r2SCAN gives BaNiPdSn2 (I-4m2, No. 119) a reflectance (450 nm) of 45 %, a reflectance (550 nm) of 49 %, a reflectance (633 nm) of 40 % and a reflectance (650 nm) of 40 %.

r2SCAN predicts that Sr3Zn3Ga2 (Cmcm, No. 63) has a reflectance (450 nm) of 49 %, a reflectance (550 nm) of 57 %, a reflectance (633 nm) of 59 % and a reflectance (650 nm) of 58 %.

r2SCAN gives ScZr2Al (Cmcm, No. 63) a reflectance (450 nm) of 53 %, a reflectance (550 nm) of 55 %, a reflectance (633 nm) of 55 % and a reflectance (650 nm) of 55 %.

r2SCAN predicts that YZrAs (P4/nmm, No. 129) has a reflectance (450 nm) of 40 %, a reflectance (550 nm) of 39 %, a reflectance (633 nm) of 40 % and a reflectance (650 nm) of 42 %.

r2SCAN gives SrNi5Ge3 (Cmcm, No. 63) a reflectance (450 nm) of 51 %, a reflectance (550 nm) of 54 %, a reflectance (633 nm) of 60 % and a reflectance (650 nm) of 61 %.

r2SCAN predicts that Mg5InSn2 (Immm, No. 71) has a reflectance (450 nm) of 75 %, a reflectance (550 nm) of 73 %, a reflectance (633 nm) of 73 % and a reflectance (650 nm) of 73 %.

r2SCAN predicts that HfRuIr2 (P4/mmm, No. 123) has a reflectance (450 nm) of 43 %, a reflectance (550 nm) of 56 %, a reflectance (633 nm) of 62 % and a reflectance (650 nm) of 62 %.

r2SCAN predicts that PtSc6Se5 (C2/m, No. 12) has a reflectance (450 nm) of 25 %, a reflectance (550 nm) of 32 %, a reflectance (633 nm) of 37 % and a reflectance (650 nm) of 39 %.